DFT results

BrH3O, neutral missing bromine atom (VBr) in a sheet, 35-atom cell, μi = μi(pure element) / r2SCAN / formation energy E_f 4.03 eV
rubidium calcium chloride (P4/mbm), (100) facet, thickness t = 11.1 Å / r2SCAN / surface energy σ 0.30 J/m2
AgBa2O4 (I4/mmm), (001) facet, thickness t = 12.9 Å / optB86b-vdW / vacuum work function 3.69 eV
BaBiHgRb (F-43m) / HSE06 / calculated band-gap energy 1.08 eV
Al3CoNb2, (10-10)-cut slab, thickness ≈ 13 Å, indices referred to the ordered cell, Ru substituted for the outermost Al / optB88-vdW / average DOS within approximately ±0.2 eV of the Fermi level 0.956 states/eV per atom
SrAu3Si2 (C2/m), (100) surface, 14.6 Å film / HISS (remark: doubtful) / average DOS within approximately ±0.2 eV of the Fermi level 0.210 states/eV per atom
Al3GaP2Sb2 (Pm) / SCAN (remark: doubtful: it includes the strain energy of another functional's geometry) / ΔH_mix relative to Ga2PSb (Pmn21) and Al2PSb (Pmn21) 19.37 meV per atom
Ca3Sn (P63/m), neutral missing calcium atom (VCa), 24-atom simulation cell, Ca-rich chemical potentials / PBEsol / formation energy E_f 0.78 eV